Simulation summary

Crystal	Symmetry	System	Functional	Surface formation energy [J/m²]
ZnSnCTe	R3m	(11-20) surface, 5.6 Å film	PBEsol	-0.33